Relaxed structures from a DFT study of As at the Σ11 (332)[1-10] symmetric tilt grain boundary in bcc Mo

They can include metastable forms and reference structures, such as a clean host or a free molecule. Learned potentials proposed many of the starting structures, and made any amorphous part.

A periodic cell (AsMo152), relaxed in r2SCAN with the first 24 atoms held:
153
Lattice="8.9117 5.225 0 -8.9117 5.225 0 0 0 25.9668" pbc="T T T"
Mo 0 1.098 0.653
Mo -4.456 6.323 0.653
Mo 0 6.323 0.653
Mo 4.456 6.323 0.653
Mo -6.684 4.911 0.96
Mo -2.228 4.911 0.96
Mo 2.228 4.911 0.96
Mo 6.684 4.911 0.96
Mo -4.456 3.46 1.868
Mo 0 3.46 1.868
Mo 4.456 3.46 1.868
Mo 0 8.685 1.868
Mo 0 0.848 24.099
Mo -4.456 6.073 24.099
Mo 0 6.073 24.099
Mo 4.456 6.073 24.099
Mo -2.228 2.299 25.007
Mo 2.228 2.299 25.007
Mo -2.228 7.524 25.007
Mo 2.228 7.524 25.007
Mo -4.456 3.711 25.314
Mo 0 3.711 25.314
Mo 4.456 3.711 25.314
Mo 0 8.936 25.314
Mo -2.229 2.034 2.438
Mo 2.227 2.036 2.44
Mo -2.229 7.26 2.439
Mo 2.228 7.258 2.437
Mo -0.001 0.594 3.135
Mo -4.455 5.819 3.134
Mo -0.002 5.818 3.135
Mo 4.457 5.818 3.135
Mo -6.684 4.415 3.764
Mo -2.228 4.413 3.766
Mo 2.227 4.413 3.765
Mo 6.683 4.412 3.767
Mo -4.452 2.981 4.467
Mo 0 2.982 4.473
Mo 4.456 2.983 4.473
Mo -0.004 8.206 4.468
Mo -2.223 1.562 5.113
Mo 2.231 1.567 5.11
Mo -2.229 6.787 5.115
Mo 2.23 6.787 5.109
Mo -0.004 0.141 5.79
Mo -4.45 5.364 5.79
Mo -0.002 5.359 5.795
Mo 4.46 5.358 5.795
Mo -6.681 3.943 6.437
Mo -2.222 3.938 6.462
Mo 2.229 3.941 6.456
Mo 6.682 3.937 6.461
Mo 0.004 2.516 7.132
Mo -4.452 7.741 7.134
Mo -0.01 7.735 7.118
Mo 4.473 7.733 7.118
Mo -6.682 6.335 7.792
Mo -2.224 6.314 7.806
Mo 2.23 6.303 7.788
Mo 6.684 6.314 7.805
Mo -4.434 4.907 8.444
Mo -0.013 10.131 8.443
Mo 0.005 4.891 8.463
Mo 4.46 4.89 8.463
Mo 2.232 8.719 9.02
Mo -2.213 3.456 9.161
Mo 2.233 3.455 9.155
Mo -2.232 8.682 9.162
Mo -0.007 2.059 9.806
Mo -4.44 7.284 9.806
Mo -0.008 7.28 9.767
Mo 4.472 7.279 9.767
Mo -2.188 5.835 10.513
Mo 2.235 5.824 10.456
Mo 6.655 5.833 10.513
Mo -6.677 5.874 10.479
Mo -4.389 4.443 11.087
Mo 0.02 4.424 11.113
Mo 4.447 4.423 11.114
Mo -0.057 9.67 11.088
Mo 2.23 8.415 11.479
Mo -2.26 2.941 11.95
Mo 2.232 2.909 11.958
Mo -2.187 8.162 11.953
Mo -0.011 1.528 12.324
Mo -4.435 6.752 12.326
Mo 0.03 6.765 12.322
Mo 4.436 6.767 12.321
Mo 2.231 5.018 13.548
Mo -0.108 4.009 13.632
Mo 4.569 4.011 13.633
Mo -4.559 4.085 13.649
Mo 0.109 9.31 13.649
As 2.232 7.477 13.65
Mo -2.297 5.459 13.922
Mo 6.761 5.457 13.922
Mo -6.681 5.608 13.99
Mo -0.013 1.688 14.896
Mo -4.436 6.914 14.895
Mo -0.021 6.898 14.935
Mo 4.484 6.897 14.935
Mo -2.263 3.137 15.441
Mo 2.23 3.121 15.415
Mo -2.185 8.362 15.442
Mo 2.231 8.509 15.78
Mo -4.432 4.615 16.186
Mo 0.011 4.589 16.152
Mo 4.448 4.588 16.151
Mo -0.017 9.841 16.187
Mo -6.682 6.046 16.841
Mo -2.221 6.002 16.797
Mo 2.231 5.996 16.825
Mo 6.681 6.002 16.798
Mo -0.007 2.232 17.499
Mo -0.008 7.449 17.537
Mo 4.469 7.448 17.536
Mo -4.443 7.456 17.498
Mo -2.223 3.647 18.145
Mo -2.229 8.874 18.145
Mo 2.229 3.652 18.156
Mo 2.229 8.905 18.268
Mo -4.444 5.091 18.849
Mo 0 5.078 18.825
Mo 4.46 5.078 18.825
Mo -0.006 10.318 18.849
Mo 2.23 1.309 19.51
Mo -2.228 6.509 19.503
Mo 2.23 6.504 19.509
Mo 6.685 6.508 19.505
Mo -4.442 2.711 20.183
Mo -0.003 2.718 20.172
Mo 4.46 2.718 20.171
Mo -0.011 7.936 20.182
Mo -2.222 4.146 20.847
Mo 6.682 4.146 20.847
Mo 2.228 4.151 20.847
Mo -6.683 4.148 20.87
Mo -0.002 0.351 21.495
Mo -4.455 5.575 21.495
Mo 0.001 5.572 21.492
Mo 4.454 5.57 21.493
Mo -2.225 1.78 22.203
Mo 2.23 1.786 22.203
Mo -2.23 7.004 22.201
Mo 2.23 7.005 22.203
Mo -4.451 3.191 22.833
Mo 0 3.194 22.828
Mo 4.456 3.194 22.828
Mo -0.005 8.416 22.833
Mo -6.684 4.639 23.53
Mo -2.228 4.638 23.525
Mo 2.228 4.637 23.53
Mo 6.684 4.637 23.525

A slab (AsMo151), relaxed in r2SCAN with the first 24 atoms held:
152
Lattice="8.9117 5.225 0 -8.9117 5.225 0 0 0 37.54" pbc="T T F"
Mo -0.002 0.821 16.909
Mo -4.458 6.046 16.909
Mo -0.002 6.046 16.909
Mo 4.454 6.046 16.909
Mo -2.23 2.281 17.808
Mo 2.226 2.281 17.808
Mo -2.23 7.506 17.808
Mo 2.226 7.506 17.808
Mo -4.458 3.699 18.123
Mo -0.002 3.699 18.123
Mo 4.454 3.699 18.123
Mo -0.002 8.924 18.123
Mo -0.002 1.111 19.419
Mo -4.458 6.336 19.419
Mo -0.002 6.336 19.419
Mo 4.454 6.336 19.419
Mo -6.686 4.928 19.713
Mo -2.23 4.928 19.713
Mo 2.226 4.928 19.713
Mo 6.682 4.928 19.713
Mo -4.458 3.476 20.641
Mo -0.002 3.476 20.641
Mo 4.454 3.476 20.641
Mo -0.002 8.701 20.641
Mo -4.458 4.199 6.487
Mo -0.002 4.199 6.487
Mo 4.454 4.199 6.487
Mo -0.002 9.424 6.487
Mo -6.687 5.54 7.046
Mo -2.231 5.54 7.046
Mo 2.225 5.54 7.046
Mo 6.681 5.54 7.046
Mo -0.002 1.807 7.62
Mo -4.458 7.032 7.62
Mo -0.002 7.032 7.62
Mo 4.454 7.032 7.62
Mo -2.228 3.154 8.18
Mo 2.228 3.154 8.18
Mo -2.228 8.379 8.18
Mo 2.228 8.379 8.18
Mo -4.457 4.621 8.91
Mo -0.001 4.621 8.91
Mo 4.455 4.621 8.91
Mo -0.001 9.846 8.91
Mo -6.685 6.01 9.569
Mo -2.229 6.01 9.569
Mo 2.227 6.01 9.569
Mo 6.682 6.01 9.569
Mo 0 2.244 10.252
Mo -4.456 7.469 10.252
Mo 0 7.469 10.252
Mo 4.456 7.469 10.252
Mo -2.231 3.654 10.927
Mo 2.225 3.654 10.927
Mo -2.231 8.879 10.927
Mo 2.225 8.879 10.927
Mo -4.457 5.084 11.63
Mo -0.001 5.084 11.63
Mo 4.455 5.084 11.63
Mo -0.001 10.309 11.63
Mo -6.686 6.516 12.287
Mo -2.23 6.516 12.287
Mo 2.226 6.516 12.287
Mo 6.681 6.516 12.287
Mo -4.459 2.72 12.956
Mo -0.003 2.72 12.956
Mo 4.453 2.72 12.956
Mo -0.003 7.945 12.956
Mo -6.686 4.139 13.64
Mo -2.23 4.139 13.64
Mo 2.226 4.138 13.64
Mo 6.682 4.139 13.64
Mo -0.003 0.335 14.276
Mo -4.459 5.561 14.276
Mo -0.003 5.56 14.276
Mo 4.453 5.56 14.276
Mo -2.23 1.766 14.979
Mo 2.225 1.766 14.979
Mo -2.23 6.991 14.979
Mo 2.226 6.991 14.979
Mo -4.459 3.174 15.62
Mo -0.003 3.174 15.62
Mo 4.453 3.174 15.621
Mo -0.003 8.399 15.62
Mo -6.687 4.621 16.311
Mo -2.231 4.621 16.31
Mo 2.225 4.622 16.311
Mo 6.681 4.621 16.311
Mo -2.231 2.045 21.228
Mo 2.223 2.045 21.225
Mo -2.229 7.269 21.224
Mo 2.225 7.271 21.227
Mo -0.002 0.599 21.922
Mo -4.46 5.822 21.92
Mo -0.004 5.824 21.922
Mo 4.452 5.825 21.919
Mo -6.687 4.416 22.56
Mo -2.23 4.416 22.561
Mo 2.224 4.416 22.559
Mo 6.683 4.416 22.561
Mo -4.458 2.985 23.265
Mo -0.003 2.986 23.263
Mo 4.453 2.986 23.254
Mo -0.003 8.211 23.263
Mo -2.232 1.563 23.897
Mo 2.229 1.566 23.9
Mo -2.233 6.79 23.9
Mo 2.227 6.788 23.897
Mo 0.001 0.147 24.585
Mo -4.459 5.366 24.586
Mo -0.004 5.371 24.587
Mo 4.453 5.367 24.58
Mo -6.686 3.937 25.25
Mo -2.23 3.938 25.252
Mo 2.224 3.939 25.254
Mo 6.682 3.939 25.255
Mo -0.005 2.508 25.907
Mo -4.457 7.737 25.906
Mo 0.001 7.734 25.906
Mo 4.455 7.729 25.919
Mo -6.68 6.299 26.623
Mo -2.235 6.3 26.623
Mo 2.227 6.304 26.615
Mo 6.682 6.304 26.613
Mo -4.456 4.88 27.279
Mo -0.012 4.897 27.301
Mo 4.455 4.871 27.309
Mo 0.012 10.12 27.301
Mo -2.233 3.437 27.972
Mo 2.208 3.441 27.964
Mo -2.209 8.667 27.963
Mo 2.23 8.662 27.971
Mo -4.457 7.265 28.541
Mo -0.009 2.045 28.619
Mo 4.456 7.238 28.63
Mo 0.005 7.269 28.62
Mo -6.634 5.834 29.382
Mo -2.279 5.833 29.383
Mo 2.227 5.797 29.356
Mo 6.682 5.795 29.354
Mo -4.458 4.443 29.914
Mo 4.456 4.42 29.932
Mo -0.013 4.481 29.922
Mo 0.009 9.706 29.922
Mo -2.223 2.965 30.488
Mo 2.157 2.975 30.471
Mo -2.162 8.2 30.472
Mo 2.22 8.19 30.485
Mo 4.454 6.84 31.045
Mo -0.034 1.645 31.052
As -4.46 6.909 31.134
Mo 0.023 6.874 31.053

A slab (AsMo152), relaxed in r2SCAN with the first 24 atoms held:
153
Lattice="8.9117 5.225 0 -8.9117 5.225 0 0 0 37.54" pbc="T T F"
Mo -0.002 0.821 16.909
Mo -4.458 6.046 16.909
Mo -0.002 6.046 16.909
Mo 4.454 6.046 16.909
Mo -2.23 2.281 17.808
Mo 2.226 2.281 17.808
Mo -2.23 7.506 17.808
Mo 2.226 7.506 17.808
Mo -4.458 3.699 18.123
Mo -0.002 3.699 18.123
Mo 4.454 3.699 18.123
Mo -0.002 8.924 18.123
Mo -0.002 1.111 19.419
Mo -4.458 6.336 19.419
Mo -0.002 6.336 19.419
Mo 4.454 6.336 19.419
Mo -6.686 4.928 19.713
Mo -2.23 4.928 19.713
Mo 2.226 4.928 19.713
Mo 6.682 4.928 19.713
Mo -4.458 3.476 20.641
Mo -0.002 3.476 20.641
Mo 4.454 3.476 20.641
Mo -0.002 8.701 20.641
Mo -4.458 4.199 6.486
Mo -0.002 4.199 6.486
Mo 4.453 4.199 6.486
Mo -0.002 9.424 6.486
Mo -6.687 5.54 7.046
Mo -2.231 5.54 7.046
Mo 2.225 5.541 7.046
Mo 6.681 5.54 7.046
Mo -0.002 1.807 7.62
Mo -4.458 7.032 7.62
Mo -0.002 7.032 7.62
Mo 4.454 7.032 7.62
Mo -2.228 3.155 8.18
Mo 2.228 3.155 8.18
Mo -2.228 8.38 8.18
Mo 2.228 8.38 8.18
Mo -4.457 4.622 8.91
Mo -0.001 4.622 8.91
Mo 4.455 4.622 8.91
Mo -0.001 9.847 8.91
Mo -6.685 6.01 9.569
Mo -2.229 6.01 9.569
Mo 2.226 6.01 9.569
Mo 6.682 6.01 9.569
Mo 0 2.244 10.251
Mo -4.456 7.469 10.251
Mo 0 7.469 10.251
Mo 4.455 7.469 10.251
Mo -2.231 3.654 10.927
Mo 2.225 3.654 10.927
Mo -2.231 8.879 10.927
Mo 2.225 8.879 10.927
Mo -4.457 5.084 11.63
Mo -0.001 5.084 11.63
Mo 4.455 5.084 11.63
Mo -0.001 10.309 11.63
Mo -6.686 6.516 12.287
Mo -2.23 6.516 12.287
Mo 2.225 6.516 12.287
Mo 6.681 6.516 12.287
Mo -4.459 2.72 12.956
Mo -0.003 2.72 12.956
Mo 4.453 2.72 12.956
Mo -0.003 7.945 12.956
Mo -6.686 4.139 13.64
Mo -2.23 4.139 13.64
Mo 2.226 4.139 13.64
Mo 6.682 4.139 13.64
Mo -0.003 0.335 14.276
Mo -4.459 5.56 14.276
Mo -0.003 5.561 14.276
Mo 4.453 5.56 14.276
Mo -2.23 1.765 14.979
Mo 2.225 1.766 14.979
Mo -2.23 6.991 14.979
Mo 2.226 6.991 14.979
Mo -4.459 3.173 15.62
Mo -0.003 3.173 15.619
Mo 4.453 3.173 15.62
Mo -0.003 8.399 15.62
Mo -6.687 4.621 16.31
Mo -2.231 4.621 16.31
Mo 2.225 4.621 16.31
Mo 6.681 4.621 16.31
Mo -2.231 2.045 21.228
Mo 2.225 2.046 21.228
Mo -2.232 7.271 21.227
Mo 2.225 7.271 21.227
Mo -0.003 0.599 21.92
Mo -4.46 5.824 21.921
Mo -0.003 5.824 21.917
Mo 4.454 5.824 21.921
Mo -6.687 4.417 22.561
Mo -2.231 4.416 22.56
Mo 2.225 4.417 22.559
Mo 6.682 4.417 22.56
Mo -4.462 2.986 23.264
Mo -0.003 2.986 23.266
Mo 4.456 2.986 23.263
Mo -0.003 8.21 23.262
Mo -2.229 1.564 23.899
Mo 2.226 1.564 23.899
Mo -2.228 6.791 23.897
Mo 2.224 6.79 23.897
Mo -0.003 0.143 24.587
Mo -4.462 5.37 24.584
Mo -0.003 5.37 24.584
Mo 4.457 5.37 24.583
Mo -6.688 3.943 25.257
Mo -2.242 3.935 25.251
Mo 2.237 3.934 25.25
Mo 6.684 3.942 25.257
Mo -0.001 2.505 25.909
Mo -4.457 7.734 25.911
Mo -0.001 7.745 25.921
Mo 4.456 7.733 25.91
Mo -6.686 6.306 26.624
Mo -2.241 6.309 26.608
Mo 2.237 6.309 26.608
Mo 6.682 6.306 26.624
Mo 0 4.903 27.222
Mo -4.466 4.891 27.293
Mo 4.466 4.892 27.293
Mo 0 10.118 27.301
Mo -2.229 3.436 27.972
Mo 2.228 3.437 27.971
Mo -2.231 8.66 27.978
Mo 2.23 8.66 27.977
Mo 0 2.034 28.616
Mo -4.474 7.274 28.644
Mo 0 7.262 28.62
Mo 4.473 7.274 28.645
Mo -2.239 5.826 29.295
Mo 2.239 5.827 29.295
Mo -6.691 5.818 29.392
Mo 6.692 5.819 29.391
Mo 0 4.479 29.825
Mo -4.438 4.457 29.926
Mo 4.437 4.458 29.927
Mo 0 9.63 29.933
Mo -2.207 8.153 30.499
Mo 2.204 8.153 30.499
Mo -2.217 2.992 30.567
Mo 2.215 2.994 30.569
Mo -0.003 1.617 31.052
Mo -0.003 6.684 31.106
Mo -4.454 6.841 31.062
Mo 4.45 6.84 31.064
As 0.012 3.953 32.272

A slab (AsMo151), relaxed in r2SCAN with the first 24 atoms held:
152
Lattice="8.9117 5.225 0 -8.9117 5.225 0 0 0 37.54" pbc="T T F"
Mo -0.002 0.821 16.909
Mo -4.458 6.046 16.909
Mo -0.002 6.046 16.909
Mo 4.454 6.046 16.909
Mo -2.23 2.281 17.808
Mo 2.226 2.281 17.808
Mo -2.23 7.506 17.808
Mo 2.226 7.506 17.808
Mo -4.458 3.699 18.123
Mo -0.002 3.699 18.123
Mo 4.454 3.699 18.123
Mo -0.002 8.924 18.123
Mo -0.002 1.111 19.419
Mo -4.458 6.336 19.419
Mo -0.002 6.336 19.419
Mo 4.454 6.336 19.419
Mo -6.686 4.928 19.713
Mo -2.23 4.928 19.713
Mo 2.226 4.928 19.713
Mo 6.682 4.928 19.713
Mo -4.458 3.476 20.641
Mo -0.002 3.476 20.641
Mo 4.454 3.476 20.641
Mo -0.002 8.701 20.641
As -4.447 6.531 5.267
Mo 4.451 4.039 6.434
Mo -4.461 4.196 6.488
Mo 0 4.194 6.478
Mo -0.007 9.418 6.476
Mo 2.247 5.506 7.04
Mo 6.659 5.506 7.04
Mo -6.674 5.571 6.972
Mo -2.242 5.573 6.971
Mo 0.017 1.81 7.614
Mo -0.021 7.036 7.613
Mo 4.455 6.984 7.607
Mo -4.457 7.058 7.714
Mo -2.236 3.171 8.147
Mo 2.235 8.397 8.148
Mo 2.216 3.179 8.245
Mo -2.218 8.405 8.245
Mo -4.457 4.612 8.923
Mo -0.019 4.627 8.895
Mo 4.455 4.615 8.92
Mo 0.016 9.851 8.895
Mo -6.686 6.014 9.568
Mo -2.229 6.015 9.569
Mo 2.224 6.013 9.562
Mo 6.685 6.013 9.563
Mo -0.011 2.244 10.247
Mo 0.009 7.469 10.247
Mo 4.455 7.471 10.239
Mo -4.457 7.481 10.318
Mo -2.231 3.659 10.915
Mo 2.214 3.662 10.931
Mo -2.22 8.886 10.932
Mo 2.225 8.883 10.915
Mo -4.457 5.082 11.631
Mo -0.002 5.087 11.629
Mo 4.454 5.097 11.619
Mo 0 10.31 11.63
Mo -6.699 6.512 12.289
Mo -2.22 6.511 12.29
Mo 2.227 6.519 12.284
Mo 6.679 6.52 12.283
Mo -4.459 2.72 12.952
Mo -0.007 2.722 12.956
Mo 4.452 2.722 12.955
Mo 0 7.946 12.956
Mo -6.685 4.14 13.64
Mo -2.231 4.14 13.639
Mo 2.228 4.142 13.641
Mo 6.679 4.141 13.642
Mo -0.007 0.337 14.277
Mo -4.46 5.562 14.275
Mo 0 5.562 14.278
Mo 4.452 5.561 14.279
Mo -2.231 1.767 14.979
Mo 2.225 1.767 14.98
Mo -2.231 6.992 14.98
Mo 2.226 6.993 14.979
Mo -4.459 3.175 15.62
Mo -0.005 3.175 15.619
Mo 4.452 3.175 15.624
Mo -0.002 8.4 15.619
Mo -6.687 4.621 16.311
Mo -2.231 4.622 16.31
Mo 2.224 4.622 16.311
Mo 6.681 4.622 16.311
Mo -2.231 2.045 21.227
Mo 2.226 2.044 21.228
Mo -2.231 7.269 21.226
Mo 2.226 7.271 21.228
Mo -0.001 0.599 21.923
Mo -4.459 5.821 21.921
Mo -0.005 5.824 21.923
Mo 4.452 5.825 21.921
Mo -6.686 4.416 22.56
Mo -2.23 4.416 22.56
Mo 2.224 4.415 22.56
Mo 6.684 4.415 22.561
Mo -4.458 2.984 23.267
Mo -0.003 2.985 23.261
Mo 4.454 2.988 23.255
Mo -0.003 8.211 23.261
Mo -2.232 1.563 23.896
Mo 2.236 1.567 23.905
Mo -2.239 6.792 23.905
Mo 2.228 6.79 23.897
Mo 0.002 0.146 24.585
Mo -4.459 5.371 24.585
Mo -0.004 5.371 24.586
Mo 4.454 5.355 24.58
Mo -6.687 3.939 25.249
Mo -2.228 3.939 25.249
Mo 2.227 3.938 25.247
Mo 6.68 3.938 25.249
Mo -0.001 2.505 25.903
Mo -4.456 7.729 25.948
Mo -0.001 7.731 25.902
Mo 4.457 7.733 25.913
Mo -6.672 6.305 26.624
Mo -2.241 6.305 26.624
Mo 2.233 6.305 26.61
Mo 6.678 6.305 26.607
Mo -4.456 4.889 27.285
Mo 0.006 4.889 27.284
Mo 4.455 4.872 27.294
Mo -0.005 10.113 27.284
Mo -2.216 3.44 27.966
Mo 2.219 3.433 27.976
Mo -2.218 8.659 27.976
Mo 2.216 8.662 27.964
Mo 0 2.034 28.616
Mo -0.001 7.258 28.617
Mo 4.458 7.283 28.633
Mo -4.454 7.242 28.738
Mo -6.639 5.836 29.325
Mo -2.271 5.834 29.326
Mo 2.237 5.815 29.349
Mo 6.676 5.816 29.346
Mo -4.458 4.435 29.868
Mo 4.457 4.446 29.875
Mo 0.02 4.457 29.907
Mo -0.02 9.682 29.907
Mo -2.216 2.968 30.479
Mo 2.187 2.999 30.458
Mo -2.188 8.225 30.458
Mo 2.216 8.193 30.477
Mo -0.023 1.609 31.031
Mo 0.018 6.834 31.03
Mo 4.455 6.823 31.04

A slab (Mo152), relaxed in r2SCAN with the first 24 atoms held:
152
Lattice="8.9117 5.225 0 -8.9117 5.225 0 0 0 37.54" pbc="T T F"
Mo -0.002 0.821 16.909
Mo -4.458 6.046 16.909
Mo -0.002 6.046 16.909
Mo 4.454 6.046 16.909
Mo -2.23 2.281 17.808
Mo 2.226 2.281 17.808
Mo -2.23 7.506 17.808
Mo 2.226 7.506 17.808
Mo -4.458 3.699 18.123
Mo -0.002 3.699 18.123
Mo 4.454 3.699 18.123
Mo -0.002 8.924 18.123
Mo -0.002 1.111 19.419
Mo -4.458 6.336 19.419
Mo -0.002 6.336 19.419
Mo 4.454 6.336 19.419
Mo -6.686 4.928 19.713
Mo -2.23 4.928 19.713
Mo 2.226 4.928 19.713
Mo 6.682 4.928 19.713
Mo -4.458 3.476 20.641
Mo -0.002 3.476 20.641
Mo 4.454 3.476 20.641
Mo -0.002 8.701 20.641
Mo -4.471 6.331 5.366
Mo -4.454 4.225 6.379
Mo -0.004 4.2 6.46
Mo 4.452 4.151 6.494
Mo -0.003 9.425 6.458
Mo -6.71 5.55 6.969
Mo 2.24 5.536 7.031
Mo 6.669 5.535 7.033
Mo -2.206 5.551 6.968
Mo 0.001 1.805 7.609
Mo -4.455 6.983 7.644
Mo -0.001 7.031 7.609
Mo 4.453 6.995 7.64
Mo -2.23 3.158 8.175
Mo 2.202 3.167 8.214
Mo -2.2 8.392 8.216
Mo 2.232 8.382 8.172
Mo -4.455 4.612 8.911
Mo -0.011 4.618 8.895
Mo 4.456 4.608 8.915
Mo 0.011 9.843 8.896
Mo -6.689 6.02 9.583
Mo -2.224 6.022 9.582
Mo 2.217 6.014 9.566
Mo 6.695 6.014 9.565
Mo -0.003 2.238 10.25
Mo 0.005 7.462 10.249
Mo -4.457 7.463 10.311
Mo 4.456 7.464 10.255
Mo -2.231 3.657 10.92
Mo 2.221 3.66 10.923
Mo -2.225 8.883 10.924
Mo 2.227 8.882 10.92
Mo -4.456 5.08 11.626
Mo 0.002 5.083 11.627
Mo 4.456 5.098 11.622
Mo -0.003 10.308 11.626
Mo -6.696 6.51 12.29
Mo -2.22 6.509 12.289
Mo 2.225 6.517 12.286
Mo 6.683 6.516 12.286
Mo 4.454 2.716 12.944
Mo -4.459 2.72 12.951
Mo -0.004 2.719 12.953
Mo 0 7.944 12.954
Mo -6.684 4.14 13.637
Mo -2.231 4.139 13.636
Mo 2.229 4.138 13.638
Mo 6.679 4.137 13.638
Mo -0.004 0.335 14.277
Mo -4.459 5.562 14.274
Mo -0.002 5.56 14.277
Mo 4.453 5.559 14.275
Mo -2.231 1.766 14.979
Mo 2.227 1.767 14.98
Mo -2.232 6.992 14.979
Mo 2.226 6.991 14.979
Mo -4.459 3.175 15.619
Mo -0.004 3.174 15.618
Mo 4.453 3.175 15.626
Mo -0.002 8.399 15.618
Mo -6.687 4.621 16.312
Mo -2.23 4.622 16.312
Mo 2.225 4.622 16.311
Mo 6.681 4.623 16.31
Mo -2.231 2.045 21.227
Mo 2.225 2.044 21.227
Mo -2.231 7.269 21.226
Mo 2.225 7.27 21.228
Mo -0.001 0.6 21.923
Mo -4.46 5.821 21.921
Mo -0.005 5.825 21.923
Mo 4.452 5.825 21.921
Mo -6.687 4.416 22.56
Mo -2.23 4.416 22.56
Mo 2.223 4.415 22.56
Mo 6.684 4.415 22.561
Mo -4.458 2.984 23.267
Mo -0.004 2.985 23.261
Mo 4.453 2.988 23.254
Mo -0.004 8.211 23.261
Mo -2.233 1.564 23.896
Mo 2.236 1.568 23.905
Mo -2.24 6.792 23.905
Mo 2.227 6.79 23.897
Mo 0.001 0.146 24.585
Mo -4.46 5.371 24.585
Mo -0.005 5.371 24.586
Mo 4.453 5.355 24.58
Mo -6.688 3.939 25.249
Mo -2.229 3.94 25.249
Mo 2.226 3.938 25.247
Mo 6.679 3.938 25.249
Mo -0.003 2.505 25.902
Mo -4.457 7.73 25.948
Mo -0.002 7.731 25.901
Mo 4.455 7.734 25.913
Mo -6.673 6.305 26.624
Mo -2.242 6.305 26.624
Mo 2.232 6.305 26.609
Mo 6.676 6.305 26.607
Mo -4.457 4.89 27.285
Mo 0.005 4.89 27.283
Mo 4.454 4.872 27.294
Mo -0.006 10.114 27.284
Mo -2.218 3.44 27.966
Mo 2.217 3.434 27.976
Mo -2.219 8.66 27.976
Mo 2.215 8.663 27.964
Mo -0.002 2.035 28.616
Mo -0.002 7.259 28.617
Mo 4.456 7.284 28.633
Mo -4.456 7.243 28.738
Mo -6.641 5.837 29.325
Mo -2.273 5.834 29.326
Mo 2.235 5.816 29.348
Mo 6.674 5.817 29.345
Mo -4.459 4.436 29.868
Mo 4.455 4.447 29.875
Mo 0.018 4.458 29.906
Mo -0.022 9.683 29.906
Mo -2.218 2.969 30.478
Mo 2.184 2.999 30.458
Mo -2.191 8.226 30.458
Mo 2.214 8.194 30.477
Mo -0.026 1.609 31.031
Mo 0.016 6.835 31.03
Mo 4.453 6.824 31.04
